First-principles data

ωB97M-V//ωB97X-D3(BJ) predicts that the Sb(NCO)2⁺ + NCO + 2e⁻ channel in electron ionization of gas-phase Sb(NCO)3 (remark: not checked against measurements) has a thermochemical threshold at 0 K of 11.35 eV.
B2GP-PLYP-D3(BJ)//ωB97X-D3(BJ) gives the gas-phase dissociative electron attachment e⁻ + PdCp2 → PdCp + Cp⁻ (remark: not checked against measurements; a ground state's spin is unsure; a structure keeps a stray imaginary mode) a thermochemical threshold at 0 K of 0.83 eV.
PBE0-D3(BJ)//ωB97X-D3(BJ) gives the gas-phase dissociative electron attachment e⁻ + ScCl2(NEt2) → ScCl2⁻ + NEt2 (remark: not checked against measurements) a thermochemical threshold at 0 K of 2.38 eV.
PBE0-D3(BJ)//ωB97X-D3(BJ) predicts that the gas-phase dissociative electron attachment e⁻ + SbH2(NEt2) → SbH(NEt2)⁻ + H (remark: not checked against measurements) has a thermochemical threshold at 0 K of 1.47 eV.
CCSD(T)//ωB97X-D3(BJ) predicts that the gas-phase ion-pair formation e⁻ + InMe(NHtBu) → In(NHtBu)⁺ + CH3⁻ + e⁻ (remark: not checked against measurements) has a thermochemical threshold at 0 K of 7.93 eV.
CCSD(T)//ωB97X-D3(BJ) predicts that the gas-phase dissociative ionization e⁻ + SiF(NMe2)2 → Si(NMe2)2 + F⁺ + 2 e⁻ (remark: not checked against measurements) has a thermochemical threshold at 0 K of 21.96 eV.